1. La<sub>4</sub>Pt<sub>6</sub>O<sub>19</sub> [Pn-3]: r²SCAN (remark: the crystal is unstable) energy to give off O2 -0.38 eV per molecule
2. (100) Lu<sub>5</sub>MgSc<sub>5</sub>SiO<sub>18</sub> surface [Cm]: r²SCAN surface energy 1.1 J/m2
3. Cu3Ge4O10(OH)2 [P-1]: r²SCAN+U+rVV10 shear modulus 28 GPa, Young's modulus 70 GPa
4. CaTi4Mo4Sn3B12 [P-3m1]: GGA-PBEsol bulk modulus 131 GPa
5. (0001) ZrSn<sub>2</sub> surface [P6<sub>2</sub>22]: r²SCAN work function 3.9 eV
6. Ag<sub>7</sub>Nb<sub>8</sub>O<sub>24</sub> [R3]: r²SCAN (remark: the magnetic order is undecided) largest atomic moment 0.10 μB, magnetisation 0.02 T, size of the spin polarisation at Fermi level 64 %, lead of parallel spins over the best other order 3 meV per magnetic atom
7. Mg<sub>3</sub>Ni<sub>2</sub>Sn [Fd-3m]: r²SCAN+rVV10 shear modulus 45 GPa, Young's modulus 115 GPa
8. (0001) Hf<sub>5</sub>Hg<sub>3</sub>N<sub>3</sub> surface [P6<sub>3</sub>mc]: r²SCAN (remark: on the first side of (0001), next to Hg) barrier to splitting gaseous H2 in r2SCAN 1.18 eV, energy of H2's fragments side by side in r2SCAN 0.53 eV, transition-state energy for splitting H2 in r2SCAN 1.18 eV
9. Mg3Zn8GaTe12 [P1]: HSEsol volume 29 Å³/atom
10. LiIn2AlSb2Te2 [P-421m]: HSE calculated least direct gap 1.27 eV, calculated band gap with spin-orbit coupling 1.02 eV
11. Al<sub>7</sub>As<sub>4</sub>PS<sub>3</sub> [Pmc2<sub>1</sub>]: r²SCAN+rVV10 energy of formation -0.8 eV/atom
12. Si<sub>2</sub>O [R-3m]: r²SCAN volume 18 Å³/atom
13. NaCuReCl<sub>6</sub> [P2<sub>1</sub>]: r²SCAN+rVV10 shear modulus 10 GPa, Young's modulus 27 GPa
14. Y<sub>5</sub>CSe<sub>4</sub> [I4/m]: r²SCAN density 5.67 g/cm³, energy above competing phases 29 meV/atom, cohesive energy 5.61 eV/atom, states at Fermi level 0.43 per eV per atom
15. Ba2LaCu3O7 [Pmmm]: r²SCAN volume 14 Å³/atom
16. CaPtSiO<sub>5</sub> [Pbam]: HSE calculated band gap 3.1 eV
17. CsNa2TaP8 [P4/nnc]: r²SCAN+rVV10 net moment 0.0 μB/atom
18. (001) TaSiAs surface [P4/nmm]: r²SCAN work function 5.2 eV
19. Ti<sub>9</sub>VB<sub>2</sub>Sb<sub>6</sub> [P312]: GGA-PBEsol net moment 0.0 μB/atom
20. (001) In<sub>2</sub>Cr<sub>3</sub>O<sub>12</sub> surface [P2<sub>1</sub>/c], NSP calculation: r²SCAN surface energy 0.4 J/m2
21. Li<sub>3</sub>Ga<sub>2</sub>N<sub>3</sub> [R-3m]: the study of doping limits (r²SCAN, against HSE06's band edges) n-type doping limit below the conduction-band bottom 0.52 eV
22. K<sub>5</sub>ErMo<sub>4</sub>O<sub>16</sub> [C2/c]: r²SCAN volume 17 Å³/atom
23. Zn8Be23GeTe32 [P-42m]: r²SCANh calculated band gap with spin-orbit coupling 1.72 eV, density 5.20 g/cm³, energy above competing phases 40 meV/atom
24. Cr<sub>3</sub>Se<sub>5</sub> [P2/m]: r²SCAN energy of formation -0.7 eV/atom